Formula; Space group; Case; Method; Result
tantalum carbide (TaC); #225; vacancy-mediated potassium diffusion, on the Ta sublattice, in a pair with one Ta vacancy; DFT (r2SCAN); "Bader charge on K at the saddle point 0.58 e; transition-state potassium magnetic moment 0 μB; defect relaxation volume in the saddle-point configuration 15.2 Å3; shortest K–C separation in the transition-state geometry 2.36 Å"
Ti₂AlN (titanium aluminum nitride); #194; vacancy-mediated potassium diffusion, on the Al sublattice, in a pair with one Al vacancy; DFT (r2SCAN); "net atomic charge of K from Bader analysis, lowest-energy state 0.45 e; K magnetic moment in the lowest-energy configuration 0 μB; relaxation volume Ω_rel of the lowest-energy state 11.0 Å3; closest K-Ti contact in the lowest-energy structure 2.49 Å; closest K-Al contact in the lowest-energy structure 2.87 Å"